Calculated properties

Compound; Space group; Method; Remark; E_form [eV per atom]; experimental value
Al4PN3; No. 160; LAK; doubtful: it includes the strain energy of another functional's geometry; -1.09; -
TaTiGe2; No. 123; LAK; doubtful: it includes the strain energy of another functional's geometry; -0.06; -
PdNiSn2; P-3m1; DFT (LDA); doubtful: it includes the strain energy of another functional's geometry; -0.35; -
MoTiGe4; No. 123; WC; -; -0.31; -
WMgBa2Se6; No. 225; DFT-PBEsol; -; -1.03; -
B1 indium nitride; -; DFT (LDA); -; -0.19; InN (P63mc): formation enthalpy -4.8 kcal/mol (298 K)
Nb2TaHfN4; No. 187; DFT-PBEsol; -; -1.42; -
SnKP; No. 186; PET-OMAD-S+D3(BJ) (machine-learned potential); -; -0.41; -